1. wurtzite gallium(III) nitride in #186, Pt_Ga defect, overall spin moment 2 μB when the defect charge is -1, 1 μB when it is -2: DD-r2SCAN (2−/−) CTL above the VBM 3.32 eV, (2−/−) CTL below the CBM 0.37 eV
2. gas-phase dissociation SeEt2⁺ → SeEt + C2H5⁺: ωB97M-V//ωB97X-D3(BJ) (remark: not checked against measurements) dissociation energy at 0 K 2.56 eV
3. the gas-phase dissociative electron attachment e⁻ + CH3CF2CH3 → CH3CF2CH2 + H⁻, parent molecule: 2,2-difluoropropane: B2GP-PLYP-D3(BJ)//ωB97X-D3(BJ) (remark: not checked against measurements) E_th (thermochemical, 0 K) 3.85 eV
4. inward hopping of B atoms at the stepped (321) facet of Mo, 1.8 boron atoms nm⁻², surface to subsurface (depth ≤ 2.15 Å), most stable site in each region: BEEF-vdW + harmonic transition-state theory on rescaled rev-vdW-DF2 geometries and vibrations (remark: not checked against measurements) lg(k/s⁻¹) at 200 °C -9.0, lg(k/s⁻¹) at 300 °C -5.3, lg(k/s⁻¹) at 400 °C -2.6
5. single H2O molecule on freestanding graphene with a pore formed by removing one six-carbon ring and capping each of the 6 edge atoms with one H: r2SCAN+rVV10 (remark: r2SCAN+rVV10 missed its lab check on the few such cases measured) potential energy at the permeation saddle point relative to infinite gas–sheet separation 0.94 eV, ΔE_ads in the physisorption well (negative when bound) -0.360 eV, E_a for membrane permeation (from the physisorbed state) 1.30 eV
6. chlorine-passivated silicon (110) surface, reaction SiCl2(g) + Cl* → SiCl3* (insertion in a surface bond) at a surface Si atom, 1.25 nm² supercell: transition-state theory on ωB97M-V//r2SCAN+rVV10 with a CCSD(T) cluster correction (remark: not checked against measurements; includes the strain of a crowded layer) log10 of the surface reaction rate constant in s⁻¹, starting from the adsorbed state, at 800 °C 4.5, log10 of the surface reaction rate constant in s⁻¹, starting from the adsorbed state, at 1000 °C 5.6
7. rutile TiO2 in P42/mnm, interstitial Pt: DD-RSH-CAM (remark: a lower state may be missing; spin-orbit coupling matters here, and is left out; less sure for a partly filled d or f shell; this method missed its lab check) (2+/4+) CTL above the VBM 2.78 eV, (2+/4+) CTL below the CBM 1.30 eV
8. model SiOCH: methylated a-SiO2, 2.8 Si-CH3 nm⁻², 1.4 OH nm⁻², reaction C-H* + RuO4 → C-(RuO4·H)* at a full inhibitor layer of HCOOH (bound by HCOOH + OH* → CHO2* + H2O; 1.4 per nm²), at a gas pressure of 10 Pa, in a 1.45 nm² simulation cell: transition-state theory on optB88-vdW//r2SCAN+rVV10 (remark: not checked against measurements; one patch of a glass that a learned potential made; the slab may have a lower form; with estimated vibrations) log10(net TOF / s⁻¹) at 150 °C, without competing reactions -8.1, log10(net TOF / s⁻¹) at 250 °C, without competing reactions -6.5, log10(net TOF / s⁻¹) at 350 °C, without competing reactions -5.6
9. tetragonal (P42/nmc) HfO2 with In on 12.5% of the cation sites and Nb on 12.5% of the cation sites, stress-free, one quasi-random Hf24In4Nb4O64 cell: LDA (remark: not checked against measurements; the tetragonal cell is distorted, and is tetragonal only on average) short lattice constant of the pseudocubic cell 5.012 Å, intermediate axis length of the pseudocubic unit cell 5.033 Å, longest pseudocubic lattice constant 5.144 Å
10. wurtzite aluminum nitride, Ge_Al defect, q = -1: r2SCAN d_Ge–N (3 nearest N) 2.03 Å, harmonic germanium–nitrogen stretch constant for the 3 closest nitrogen atoms 6.8 eV/Å², Ge–N distance (4th nearest N atom) 2.70 Å, Ge–N stretching force constant for the 4th nearest N atom 0.9 eV/Å²
11. gaseous CrO2Br, name: bromodioxochromium: ωB97M-V//ωB97X-D3(BJ) (remark: not checked against measurements; unsure, as CCSD(T) disagrees; the double hybrid and the other functionals disagree; a ground state's spin is unsure) adiabatic ionisation potential (AIP) 10.61 eV
12. the gas-phase dissociative ionization e⁻ + TaCl3Br2 → TaCl2Br2 + Cl⁺ + 2 e⁻: B2GP-PLYP-D3(BJ)//ωB97X-D3(BJ) (remark: not checked against measurements) E_th (thermochemical, 0 K) 16.59 eV
13. bare (100)-oriented TiN surface, ordered monolayer of the alkyne C10H18 (R-C≡CH → RCC* + ½ H2, R = octyl), molecules packed at 4.48 per nm², 2 to a cell: BEEF-vdW on rev-vdW-DF2 geometries (remark: not checked against measurements) monolayer formation energy per molecule from the uncoated substrate and the vapor (negative values favorable) -0.80 eV, work function of the bare surface 3.14 eV
14. tetragonal (P4mm) BaTiO3(001) sandwiched between RuO2-terminated SrRuO3(001) electrodes under short-circuit conditions, ferroelectric thickness 25 cation layers, BaO terminal planes, cubic perovskite SrRuO3 contacts strained to match the film, ideally abrupt interfaces, one domain: r2SCAN+rVV10 (remark: not checked against measurements; sensitive to spin; a band edge is near the Fermi level in r2SCAN+rVV10, so carriers may spill into the film) displacement field D in the middle of the film 25.6 μC/cm2
15. amorphous InGaZnO4 generated with a cooling rate of 3 K/ps, In atom (neighbours O at 2.08, 2.08, 2.10, 2.17 and 2.24 Å; nearest metal Zn at 2.89 Å), quenched sample no. 1, free of defects: HSE06 ΔSCF on r2SCAN geometries (remark: not checked against measurements; a learned potential made the glass) In 3d core-level shift (CLS) from the mean In binding energy in the pristine film 0.24 eV
16. ZrO2 (polar orthorhombic, Pca2_1) co-doped with Y on 12.5% and Ce on 6.25% of cation sites, with charge-compensating vacancies on 3.12% of the O sublattice, zero pressure, single Zr26Y4Ce2O62 SQS realization, uniform (no nucleation or domain walls) switching through the tetragonal phase: HSE06 on r2SCAN+rVV10 geometries (remark: the polar phase is strongly distorted; includes an atom's hop to another site) calculated band-gap energy (at the transition state) 3.61 eV